Simulation summary

DFT-r2SCAN run on S at the Σ13 (431)[-111] symmetric tilt grain boundary in fcc Cu, one solute atom per 0.98 nm² (remark: not checked against measurements) finished: surface binding energy of the solute relative to a substitutional site in bulk Cu, negative for binding, at the most stable site on either fracture surface = -2.61 eV